- α-arsenic(III) telluride, substitutional germanium on the arsenic site, at the 4i position with 6 Te nearest neighbours, average bond length 2.87 Å, with elemental reservoirs: rev-vdW-DF2 with HSE06 band edges (remark: not checked against measurements) E_form (EF at midgap) 0.02 eV, energetically most favorable charge state, Fermi level halfway between VBM and CBM -1 e
- amorphous Si44N62H26 (a model of SiN:H at 20 at.% H concentration), one H2 molecule, diffusion bottleneck in a single cell, Si6N6 ring, centred 1.23 Å from the closest atom of the pristine glass, closest contact H···H at 1.65 Å: r2SCAN+rVV10 (remark: the glass is a bond-switching model) hop length d over the migration barrier 3.8 angstrom, maximum net displacement of a glass atom in the jump over the barrier 0.3 angstrom, activation energy for that single hop out of the shallower well (coarser computational settings) 0.59 eV, single-jump Ea from the more stable side (coarser settings) 1.62 eV
- amorphous HfO2 with 6.7 OH/nm², reaction [C4H9O3P]H* + MoCl5 → [C4H9O3P]MoCl4* + HCl at a full inhibitor layer of butylphosphonic acid (bound by BuPO3H2 + OH* → PC4H10O3* + H2O; 3.3 per nm²), less one molecule per cell,, surface cell area 1.19 nm², p = 10 Pa: transition-state theory on optB88-vdW//r2SCAN+rVV10 (remark: not checked against measurements; from a constrained structure, not a true saddle; one patch of a glass that a learned potential made; the true top may be higher; with estimated vibrations) base-10 logarithm of the per-site net rate in s⁻¹ at 250 °C, assuming no competing reactions -4.9, base-10 logarithm of the per-site net rate in s⁻¹ at 400 °C, assuming no competing reactions -4.2, base-10 logarithm of the per-site net rate in s⁻¹ at 550 °C, assuming no competing reactions -3.8
- the reactant complex of the gas-phase protolysis MoCp(CO)2(NO) + HCOOH → Mo(HCOO)(CO)2(NO) + CpH, singlet: ωB97X-D3(BJ) molybdenum–carbon distance for the bond that the reaction cleaves 2.33 angstrom, Mo–C Mayer BO (bond cleaved in the reaction) 1.83, hydrogen–oxygen distance for the bond that the reaction cleaves 0.98 angstrom, H–O Mayer BO (bond cleaved in the reaction) 0.93, molybdenum–oxygen distance for the bond that the reaction forms 4.06 angstrom, Mayer bond order of the new Mo–O bond made by the reaction 0.00